HSE06 ΔSCF on r2SCAN geometries run on gallium(III) nitride, Ca substituting for Ga paired with a vacancy on the N sublattice, charge +2, atom: Ca with 3 N at 2.22 to 2.26 Å, part of the defect (remark: such values missed their lab check, which had only other elements) finished: Ca 2p core-level binding energy shift relative to substitutional Ca on the Ga site in charge state -1 = 2.58 eV
r2SCAN meta-GGA run on amorphous In-Zn oxide (In:Zn = 1:5), 11 non-hydroxyl O atoms (those within 4 Å of the defect) at interstitial H (charge -1; as a hydroxyl; nearest metals Zn at 2.4 Å, Zn at 2.4 Å, Zn at 2.7 Å, Zn at 2.7 Å and Zn at 3.0 Å) (remark: not checked against measurements; a learned potential made the glass; it may ionize in a larger cell; metals trap two of the electrons, and in HSE06 such forms are almost never as stable as charge +1; includes a lasting rearrangement of the glass; without the cell's charged background, about 0.2 eV higher per unit of positive charge) finished: mean O 1s ΔBE (initial state, same atoms, defective minus defect-free) = -0.04 eV
r2SCAN + T-matrix run on wurtzite AlN (space group P63mc), interstitial As, charge -1 (remark: not checked against measurements; the defect's scattering is probably a little low; a charged defect's resonance can depend on the cell's size; rough, as an atom is too loosely held to be harmonic) finished: lowest phonon scattering resonance frequency (sharp or broad) from phase-shift analysis = 1.8 THz
RPBE//r2SCAN+rVV10 run on Ta(110) surface, no adsorbates or surface termination groups, reaction SiH3(NiPr2) → SiH3* + NiPr2* (dissociative adsorption), periodic surface cell, 1.23 nm² (remark: not checked against measurements; other bonds change too) finished: energy of reaction, from isolated reactants to product = -1.83 eV
harmonic transition-state theory on r2SCAN+rVV10//rev-vdW-DF2 run on OH* + * → H* + O* on Si/Ti-terminated Ti5Si3(0001), with * a surface site (remark: the same calculation in rev-vdW-DF2 missed its lab check on barriers; run without spin, with rev-vdW-DF2's change with spin added; the program warned about an electronic state; an adsorbed atom has sunk below the surface) finished: log10 of the reverse rate constant in s⁻¹ at 300 °C, per site at unit coverages = -13.3
r2SCAN meta-GGA run on alpha-quartz silicon dioxide (space group No. 154), Sn substituting for Si paired with interstitial H, overall spin moment 0 μB when the defect charge is +1, 1 μB when it is 0 finished: ΔQ (+1/0) = 7.70 amu^½ Å, largest single-atom relaxation between charge states +1 and 0 = 0.56 Å
ωB97M-V/SMD//B3LYP-D4 with no outer waters run on the aqueous equilibrium [Sn(C2H3N3)(H2O)3]²⁺ + C2H3N3 ⇌ [Sn(C2H3N3)2(H2O)3]²⁺, ligand, in any protonation state: 1,2,4-triazole (remark: this method missed its lab check; the method's mean absolute error on like measurements is 9.3 log units) finished: decadic logarithm of the complexation constant at 25 °C = -1.1, standard reaction Gibbs energy at 25 °C = 6.4 kJ/mol
transition-state theory with Eckart tunneling on PW6B95-D3(BJ)//ωB97X-D3(BJ) run on WO(NH2)2Cl2 + NH3 → WO(NH2)3Cl + HCl (gas-phase protonolysis) (remark: the same calculation in ωB97M-V missed its lab check on rates) finished: log10 of the high-pressure-limit rate constant (cm³ molecule⁻¹ s⁻¹) at 100 °C = -19.4, log10 of the high-pressure-limit rate constant (cm³ molecule⁻¹ s⁻¹) at 200 °C = -18.2, log10 of the high-pressure-limit rate constant (cm³ molecule⁻¹ s⁻¹) at 300 °C = -17.3, log10 of the high-pressure-limit rate constant (cm³ molecule⁻¹ s⁻¹) at 400 °C = -16.7
PBEsol ΔSCF on r2SCAN+rVV10 geometries run on bare Ir(111), C atom (in C6H5CoO; bonded to H, 2 C and Co; one of 5 alike) of the adsorbed product of the step CoCp(CO)2 → Co(C5H5)(CO)* + CO*, coverage 0.98 per nm² (remark: not checked against measurements; the product may have lower forms) finished: core-level C 1s binding-energy shift (relative to C bonded to H, 2 C and Co in gaseous CoCp(CO)2, after adding the adsorbate-free surface's work function) = -1.24 eV
LAK on r2SCAN geometries run on underdense amorphous InGaZnO4 of density 4.75 g/cm³, In atom (neighbours O at 2.05, 2.08, 2.09 and 2.13 Å; H at 2.33 Å; nearest metal Ga at 3.08 Å; 2.27 Å from the defect) at an O vacancy holding one H (charge 0; as H on metal; the missing O was bonded to 2 In and 1 Ga; nearest metals Ga at 1.8 Å, In at 2.3 Å, Zn at 2.9 Å, In at 3.0 Å and Ga at 3.1 Å) (remark: a learned potential made the glass; this form is never the stable one in HSE06) finished: s-projected atomic spin population (PAW sphere) = 0.002 electrons, p-projected spin density integrated over the atomic PAW sphere = 0.000 electrons, d-orbital spin population in the atom's PAW sphere = 0.000 electrons
B2GP-PLYP-D3(BJ)//ωB97X-D3(BJ) run on dissociative ionization of gas-phase Mn(OH)(acac) via e⁻ + Mn(OH)(acac) → Mn(OH) + acac⁺ (rearranged isomer) + 2 e⁻, acac: acetylacetonato (remark: not checked against measurements) finished: 0 K thermochemical threshold energy = 12.89 eV
PBEsol on HSE06 geometries run on baddeleyite-type hafnium dioxide, Ta substituting for Hf paired with interstitial N, charge -3, spin 1/2, about C1 symmetry, nucleus: Hf with 7 O at 2.04 to 2.24 Å, 3.48 Å from the atom with the most spin (remark: hardly checked against measurements for such a metal; the isotropic part lacks core polarization) finished: isotropic hyperfine coupling constant of ¹⁷⁷Hf = 9.86 MHz, ¹⁷⁷Hf dipolar HFC A_dip (A∥ = A_iso + 2A_dip) = -0.25 MHz
rev-vdW-DF2 run on adsorbate-free rutile-type GeO2(110), ordered monolayer of the alcohol C10H5F17O (R-OH → RO* + H*, R = 1H,1H,2H,2H-perfluorodecyl, H* on a surface anion) (remark: not checked against measurements; sensitive to the slab's thickness; a small difference, which magnifies errors; at one density or more, protons moved, so the layer isn't quite the equation's product) finished: differential reaction energy per molecule from 2.80 to 3.74 molecules/nm² (negative = favorable) = -2.0 eV
r2SCAN on r2SCAN+rVV10 geometries run on pristine β-Si3N4(0001), F atom (bonded to Si of the surface; one of 2 alike) of reacted CHF3 (split into CHF (on N) and 2 × F (on Si)), coverage 0.67 × 10¹⁴ cm⁻² (remark: the surface is metastable, as it has a lower form; other products may be lower) finished: F Bader charge (ground state) = -0.85 e, final-state partial charge on F from Bader analysis, including the charge of the core hole = -0.03 e, ΔN_Bader of the adsorbate (core-hole state minus ground state, overestimates charge transfer) = 0.21, range of initial-state F 1s core-level shifts among like atoms (max − min) = 0.15 eV
HSE06 on r2SCAN geometries run on MgZnO2 in space group Pmc2₁ doped to 2.6×10²¹ cm⁻³ with Zr on the Mg sublattice (12.5% of sites), ordered alloy, periodic neutral dopants, undoped r2SCAN lattice, site symmetry m, no SOC (remark: not checked against measurements) finished: theoretical undoped band-gap energy E_g0 = 3.845 eV
PBE0-D3(BJ)//ωB97X-D3(BJ) run on protolytic cleavage of a ligand from ScBr3 by CH3CH(CH3)OH yielding Sc(CH3CH(CH3)O)Br2 and HBr in the gas phase (remark: the same calculation in ωB97M-V missed its lab check on transition metals' reaction enthalpies) finished: Δ_rH(298 K) = 8.5 kJ/mol
r2SCAN on HSE06 geometries run on diamond (carbon), Al on a lattice site paired with Sn on a lattice site, charge 0, spin 1/2, about Cs symmetry, nucleus: C with 4 C at 1.48 to 1.59 Å, 2.3 Å from the atom with the most spin, mean of 2 alike finished: Voronoi atomic spin population ρ = 0.021 electrons
RPBE//rev-vdW-DF2 run on Rh(C2H4)2(acac) adsorbed on Rh(111) precovered with 10.2 Si per nm², 1.57 nm² cell, acac: acetylacetonate (remark: the same calculation in rev-vdW-DF2 missed its lab check on clean surfaces; the surface itself rearranges; a bond is so stretched that an adsorbate may be little more than its pieces; an adsorbed state may be short-lived) finished: adsorption energy E_ads (negative = bound) = -1.48 eV
HSE06 ΔSCF on r2SCAN+rVV10 geometries run on uncovered (111) face of Y2O3 in its bixbyite form, surface Y atom (bonded to 5 O, and to S of the adsorbate; 0.9 Å below the adsorbate-free surface's top heavy atom; one of 3 alike) beside reacted EtSH (split into C2H5S (on Y) and H (on O)), coverage 0.52 × 10¹⁴ cm⁻² (remark: its lab check passed, but had no case like this; other products may be lower; less sure for a transition metal in a compound) finished: Y 3d5/2 CLS relative to the substrate component = 0.15 eV
rev-vdW-DF2 run on reaction Ni(dmap)2* → Ni(dmap)* + dmap* on Ni/Si-terminated NiSi(111) precovered with 13.0 Si per nm², 1.54 nm² cell, dmap: 1-dimethylamino-2-propoxide (remark: this method missed its lab check on clean surfaces' barriers; the search may have missed a lower arrangement of the layer) finished: reaction barrier measured from the adsorbed reactant = 0.11 eV, apparent activation barrier, referenced to the gas-phase reactant = -1.64 eV
rev-vdW-DF2//r2SCAN+rVV10 run on (10-14) surface of NiCl2 with one extra NiCl2 unit, reaction Ni(THF)* + 2 Cl* → NiCl2(THF)(g) at the added Ni atom (originally bonded to 4 Cl), 1.44 nm^2 surface supercell (remark: not checked against measurements) finished: energy required for desorption of the etch product = 1.50 eV
r2SCAN+rVV10 run on polar orthorhombic (Pca21) HfO2 with Er on 6.25% of the cation sites and compensating vacancies on 1.56% of the O sites, clamped to the polar phase's (001) plane at +2% biaxial strain, in its own lowest orientation, one quasi-random Hf30Er2O63 cell (remark: not checked against measurements) finished: smallest of the three pseudocubic lattice parameters = 4.976 Å, intermediate-length cell edge in the pseudocubic setting = 5.132 Å, longest edge of the pseudocubic cell = 5.349 Å
r2SCAN meta-GGA run on tantalum mononitride (space group No. 189), Ru substituting for Ta, energetically preferred site among the inequivalent ones (remark: not checked against measurements; may not be converged with the cell's size) finished: defect formation energy of dissolved Ru, chemical potentials fixed by bulk Ru and bulk Ta = 3.31 eV
rev-vdW-DF2 run on subsurface interstitial S under the ferromagnetic Ni(100) surface, 1.8 S atoms/nm², most stable site 2.15 to 4.3 Å deep (remark: this method missed its lab check on pure metals; a host atom moved far off its site) finished: S incorporation energy referenced to gaseous H2S minus H2 (negative means exothermic) = 1.24 eV, energy referenced to sulfur adsorbed on the surface = 4.06 eV
ωB97X-D3(BJ) run on abstraction VCl4(g) + SiH3(g) → VCl3(g) + SiH3Cl(g) finished: S(products) − S(reactants) at 298 K and 1 bar = 14.0 J/(mol K)
HSE06 on r2SCAN geometries run on amorphous Ga-Zn oxide (Ga:Zn = 1:5), Ga atom (with a share of the trapped electrons; neighbours O at 1.91, 1.93 and 2.00 Å; nearest metal Zn at 2.60 Å; 1.48 Å from the defect) at an O vacancy (charge 0; the missing O was bonded to 1 Ga and 2 Zn; nearest metals Ga at 1.5 Å, Zn at 1.5 Å, Zn at 2.2 Å, Zn at 3.2 Å and Zn at 3.6 Å) (remark: such values missed their lab check; a learned potential made the glass) finished: ⁷¹Ga quadrupole coupling C_Q (eQV_zz/h) = -22.3 MHz, quadrupolar asymmetry = 0.55
r2SCAN molecular dynamics run on bare Fe(100), recoil ejection of Fe from the surface, kick along the outward normal to the Fe atom, which has 9 Fe-Fe bonds to the surface and is outermost, 0.65 nm² cell at 0 K (remark: this method missed its lab check on differences between elements' cohesive energies) finished: threshold recoil energy = 5.64 eV, threshold recoil energy as a multiple of the removal energy without relaxation = 1.04
HSE06 hybrid DFT run on monoclinic zirconium oxide, Nb substituting for Zr paired with a vacancy on the O sublattice, charge 0, spin 1/2, on the O site with 4 Zr at a mean 2.21 Å, about C1 symmetry, nucleus: Zr with 6 O at 2.07 to 2.22 Å, 3.39 Å from the atom with the most spin (remark: not checked against measurements) finished: e²qQ/h (⁹¹Zr) = -41.2 MHz, η_EFG = 0.77
RPBE on r2SCAN geometries run on Ti3SiC2 (space group P63/mmc), In on Si's site (remark: not checked against measurements) finished: defect formation energy of dissolved In, chemical potentials fixed by bulk In and bulk Si = 0.99 eV
TASK on r2SCAN geometries run on germanium-doped c-BN (F-43m) (Ge on 1.56% of N sites, 1.3×10²¹ Ge atoms per cm³), ordered neutral dopants, r2SCAN lattice parameters of the pristine host, site symmetry 3m, spin-orbit coupling neglected (remark: not checked against measurements; another form is close in energy, and other methods may prefer it) finished: spin magnetic moment per dopant atom = 1 Bohr magnetons, μ(Ge) = 0.31 Bohr magnetons, magnetic moment on the nearest neighbors of Ge = 0.27 Bohr magnetons
r2SCAN meta-GGA run on a-In-Ga-O (cation ratio In:Ga = 1:2), O atom (bonded to 3 Ga; 3.75 Å from the defect) at interstitial H (charge -1; as H on metal; nearest metals Ga at 1.8 Å, In at 2.0 Å, In at 2.1 Å, Ga at 3.0 Å and Ga at 3.6 Å) (remark: not checked against measurements; a learned potential made the glass; usually not the lowest form at this charge; without the cell's charged background, about 0.2 eV higher per unit of positive charge; with the core hole its sign may differ) finished: O 1s BE shift (initial state only) vs. mean O BE of the defect-free film = 0.12 eV, initial-state oxygen 1s core-electron binding energy minus that of the same atom without the defect = -0.10 eV
PBEsol on HSE06 geometries run on pseudomorphic Al0.25Ga0.75N on GaN(0001), interstitial H (charge -1; 2.3 Å into the GaN from the interface at the N face (000-1) of GaN; nearest its centre are H at 0.0 Å, Ga at 1.8 Å and Ga at 1.8 Å) in a stack (remark: atoms' shifts narrowly missed their lab check; one small model of the interface; the alloy is an ordered stand-in) finished: initial-state shift in the 2p binding energy of one aluminum atom caused by the defect centered 3.8 Å away = -0.44 eV, mean defect-induced chemical shift of the gallium 2p binding energy (initial state, 2 atoms at 3.8 Å from the defect centre) = -0.40 eV